First-principles data

We ran PBE on BiPb2 [P6/mmm, hexagonal] (remark: doubtful) and found that its density of electronic states g(E) within roughly 0.2 eV on either side of the Fermi level is 0.708 states/eV per atom and its Fermi velocity averaged over the Fermi surface is 9.082 10⁵ m/s.
We ran r2SCAN on Cu3Pt2 [P-3m1, trigonal] (remark: doubtful) and found that its density of electronic states g(E) within roughly 0.2 eV on either side of the Fermi level is 0.655 states/eV per atom.
We ran PBE on AlNbB4 [Pmmm, orthorhombic] and found that its density of electronic states g(E) within roughly 0.2 eV on either side of the Fermi level is 0.218 states/eV per atom.
When Si2CGe [Cm, monoclinic] ([010]–[001] shear strain: +3.6%) is calculated with PBEsol, the density of electronic states g(E) within roughly 0.2 eV on either side of the Fermi level is 0.136 states/eV per atom, the strain energy is 4.411 meV/atom and the shear stress component is 2.589 GPa.
When HfMoN2 [P-6m2] is calculated with LDA, the density of electronic states g(E) within roughly 0.2 eV on either side of the Fermi level is 0.609 states/eV per atom and the Fermi velocity averaged over the Fermi surface is 3.011 10⁵ m/s.
When 3R-CaSi2 (+2.4% biaxial strain parallel to (0001), zero out-of-plane strain) is calculated with PBEsol, the density of electronic states g(E) within roughly 0.2 eV on either side of the Fermi level is 0.254 states/eV per atom, the Fermi velocity averaged over the Fermi surface is 4.182 10⁵ m/s, the strain energy is 12.96 meV/atom and the average in-plane stress (σxx + σyy)/2 (tensile > 0) is 3.757 GPa.
When a sheet of AgGaSeTe (on the lattice of InGaSeTe) is calculated with PBE, the density of electronic states g(E) within roughly 0.2 eV on either side of the Fermi level is 0.635 states/eV per atom.
We ran LAK on RuSi2 [Fm-3m, cubic] and found that its density of electronic states g(E) within roughly 0.2 eV on either side of the Fermi level is 0.693 states/eV per atom and its Fermi velocity averaged over the Fermi surface is 6.056 10⁵ m/s.